{"compound": "reduced-density amorphous InGaZnO4 (ρ = 4.75 g cm⁻³)", "system": "O atom (bonded to 2 In and 1 Ga; 2.90 Å from the defect) at an O vacancy holding one H (charge -1; as H on metal; the missing O was bonded to 2 In and 1 Ga; nearest metals Ga at 1.8 Å, In at 2.2 Å, Zn at 2.7 Å, Ga at 3.0 Å and In at 3.2 Å)", "method": "r²SCAN", "remark": "not checked against measurements; a learned potential made the glass; it may ionize in a larger cell; metals trap two of the electrons, and in HSE06 such forms are almost never as stable as charge +1; without the cell's charged background, about 0.2 eV higher per unit of positive charge; with the core hole its sign may differ", "O 1s binding energy shift in the initial-state approximation, relative to the O mean in the pristine film [eV]": -0.27, "O 1s binding energy shift without final-state effects, relative to the same atom in the absence of the defect [eV]": 0.20}